BaLaO6RbW (space group No. 146) | HSE06 | calculated band-gap energy 4.04 eV
BaCa5O6 (space group C2/m) | HSE06 | calculated band-gap energy 4.79 eV